DFT results

Within transition-state theory on r2SCAN+rVV10, the reaction [C6H6N]* + Ru(tmm)(CO)3 → [C6H6N]Ru(tmm)(CO)2* + CO (Ru(tmm)(CO)3 = tricarbonyl(trimethylenemethane)ruthenium) at a full inhibitor layer of aniline (bound by aniline → C6H6N* + H*; 1.7 per nm²) on amorphous HfO2 with no terminating surface groups (at a gas pressure of 10 Pa, in a 1.19 nm² simulation cell) (remark: not checked against measurements; an unconfirmed saddle; one patch of a glass that a learned potential made; with estimated vibrations) is found to have a log10 of the frequency factor for reaction of the adsorbed molecule in s⁻¹ at 250 °C of 12.7 and a log10 of the rate constant from the adsorbed state in s⁻¹ at 250 °C of -8.9.